Simulation summary

Calculations on NbLiCs2Se4 (Fddd) with r2SCAN+rVV10 yield a distance to the next valence band of 0.00 eV.

Calculations on BeRbBr3 (C2/m) with r2SCAN+rVV10 yield a distance to the next valence band of 0.00 eV.

Calculations on BaSrBiSbO6 (R3) with r2SCAN yield a distance to the next valence band of 1.07 eV.

Calculations on RbBO2 (R-3c) with r2SCAN yield a distance to the next valence band of 0.00 eV.

Calculations on Y3Lu5O12 (I2_12_12_1) with r2SCAN yield a distance to the next valence band of 0.01 eV.

Calculations on Fr2MgSe2 (Ibam) with r2SCAN+rVV10 yield a distance to the next valence band of 0.20 eV.

Calculations on C24H42Br2N2S2Si2 (P-1) with r2SCAN+rVV10 yield a distance to the next valence band of 0.83 eV.

With r2SCAN+rVV10, we obtain for Ra2H2S (P-3m1) a distance to the next valence band of 0.25 eV.

Calculations on BaSrCN2Br2 (Cm) with r2SCAN yield a distance to the next valence band of 0.03 eV.

With r2SCAN+rVV10, we obtain for C8H8ClNO2 (P2_1) a distance to the next valence band of 0.00 eV.

Calculations on C11H14N2O4S (P2_1) with r2SCAN+rVV10 yield a distance to the next valence band of 0.00 eV.

Calculations on Li4InF7 (F-43m) with r2SCAN yield a distance to the next valence band of 0.00 eV.

Calculations on C12H10N4O6 (C2/c) with r2SCAN+rVV10 yield a distance to the next valence band of 0.00 eV.

With r2SCAN, we obtain for Cu2MgSnSe4 (Pmn21) a distance to the next valence band of 0.00 eV.

With r2SCAN+rVV10, we obtain for Ba3B2S6 (C2/c) a distance to the next valence band of 0.00 eV.

Calculations on C15H14F2N2O (P2_12_12) with r2SCAN+rVV10 yield a distance to the next valence band of 0.00 eV.

With r2SCAN+rVV10, we obtain for RhBa6P2I3 (C2/m) a distance to the next valence band of 0.01 eV.

With r2SCAN+rVV10, we obtain for C18H22N8O2S2 (P-1) a distance to the next valence band of 0.11 eV.

Calculations on C16H12N2O4PbS (P-1) with r2SCAN+rVV10 yield a distance to the next valence band of 0.01 eV.

With r2SCAN, we obtain for BeCN2 (I-4m2) a distance to the next valence band of 0.00 eV.

Calculations on C12H19NOZn (P-1) with r2SCAN+rVV10 yield a distance to the next valence band of 0.45 eV.

Calculations on C7H10N2O6 (P2_1) with r2SCAN+rVV10 yield a distance to the next valence band of 0.01 eV.

Calculations on low-temperature monoclinic BiBaO3 (P2_1/c) with r2SCAN yield a distance to the next valence band of 0.00 eV.

With r2SCAN, we obtain for TiLu2O5 (C2/c) a distance to the next valence band of 0.00 eV.

With r2SCAN+rVV10, we obtain for Cs2CeI4Cl2 (C2/m) a distance to the next valence band of 0.07 eV.

With r2SCAN+rVV10, we obtain for Cd2CaRb2Te4 (C2/m) a distance to the next valence band of 0.08 eV.

Calculations on La2Ba2Se5 (Cmce) with r2SCAN+rVV10 yield a distance to the next valence band of 0.00 eV.

Calculations on C12H16Cl2N2Si (P-1) with r2SCAN+rVV10 yield a distance to the next valence band of 0.01 eV.

Calculations on K5AgO2Te (P4/mmm) with r2SCAN+rVV10 yield a distance to the next valence band of 0.00 eV.

With r2SCAN+rVV10, we obtain for Ba8Sb4OF2 (I4/mmm) a distance to the next valence band of 0.00 eV.

With r2SCAN+rVV10, we obtain for LiNaCsSb (P2_1/m) a distance to the next valence band of 0.19 eV.

With r2SCAN, we obtain for α-AlKH4 a distance to the next valence band of 0.00 eV.